Formula; System; Functional; Remark; Result
(10-14) symmetric tilt grain boundary about the [1-210] axis in hcp Hf; -; LAK + Landauer transport; the same calculation in r2SCAN missed its lab check; "areal resistance 2.60 fΩ m²; mean electron reflectivity 58.7 %; Landauer conductance per unit cross-sectional area 0.2263 ×10¹⁵ S/m²"
SrHfO3 perovskite; (111) film at 0% biaxial strain, space group Pnma, pseudocubic axes a ≤ b ≤ c; PBEsol; not checked against measurements; "unit-cell edge length a 4.063 angstrom; b lattice parameter 4.078 angstrom; length of lattice vector c 4.078 angstrom; formula-unit volume 67.58 Å3; mean metal–anion–metal bridging angle between octahedra 156.5 degrees; max. cell-angle deviation from 90° 0.2 degrees"